Simulation summary

According to DFT (PBEsol), RuMoNb2 (space group P4/mmm) has a volume of 16 Å³/atom.

At the DFT (r2SCAN) level, WMo3Zr2O16 (space group P1) (+1% (001) biaxial strain) shows a longest distance from W to its first shell of neighbours of 2.059 Å and a strain normal to the (001) plane of -0.704 %.

According to HISS, YCa2Se3 (space group P-3m1) (at the lattice parameters of Ca2YS3) has an elastic constant C33 of 147.5 GPa, an elastic constant C44 of 84.00 GPa, a Poisson's ratio (Hill average) of 0.273, a longitudinal speed of sound in a polycrystal of 5.870 km/s, a transverse speed of sound in a polycrystal of 3.282 km/s and an elastic Debye temperature of 387.7 K.

According to DFT (PBEsol), LuI3O9 (space group P2_1/c) has a mean distance from the Lu site to its 9 nearest neighbours of 2.433 Å.

According to hybrid DFT (HSE06), NbTi2SiGe5 (space group C2) has a density of states within about 0.2 eV of the Fermi level of 0.257 states/eV per atom.

According to SevenNet-0+D3(BJ) (machine-learned potential), ZrGeO4 (space group Cmmm) has a formation energy of -2.5 eV/atom.

According to DFT (PBEsol), Al3N2Sb (space group Immm) has a density of states within about 0.2 eV of the Fermi level of 0.234 states/eV per atom.

According to SCAN+rVV10, CsNa2BiSe4 (space group I-42m) has an electron effective mass of 0.67 m_e.

According to DFT (LDA), Mo2NbSi3C6 (space group P3m1) has a density of states within about 0.4 eV of the Fermi level of 0.432 states/eV per atom.

At the r²SCAN+D3(BJ) level, Mo2ZrO8 (space group C2/m) (uniaxially strained by -0.8% along [001]) shows a longest distance from O to its first shell of neighbours of 1.795 Å and a mean transverse strain of 0.062 %.

At the SG4 level, LaAg5Se4 (space group C2/m) (-0.8% biaxial strain in the (100) plane) shows an energy relative to the unstrained cell of 0.455 meV/atom and a mean in-plane stress, positive in tension of -0.411 GPa.

At the PET-OMat-S (machine-learned potential) level, Ni3PdPtCo5 (space group Amm2) shows a formation energy of 0.0 eV/atom.